Simulation summary

| Crystal | System | Theory | Remark | Energy of adsorption (negative = exothermic) [eV] |
|---|---|---|---|---|
| CH3OH on the DMBD-covered Ru(0001) surface (1.3 DMBD nm⁻²) | 1.59 nm² cell, dmbd: 2,3-dimethylbutadiene | r2SCAN+rVV10//rev-vdW-DF2 | the same calculation in rev-vdW-DF2 missed its lab check on clean surfaces | -0.78 |
| Mo((CH3)3CN)2(N(CH3)2)2 adsorbed on Mo(321) precovered with 5.4 CO per nm² | 1.67 nm² cell | r2SCAN+rVV10//rev-vdW-DF2 | the same calculation in rev-vdW-DF2 missed its lab check on clean surfaces | -3.76 |
| Rh(MeCp)(chd) adsorbed on Rh(211) precovered with 7.3 CO per nm² | 1.78 nm² cell, chd: 1,3-cyclohexadiene | rev-vdW-DF2 | this method missed its lab check on clean surfaces | -2.39 |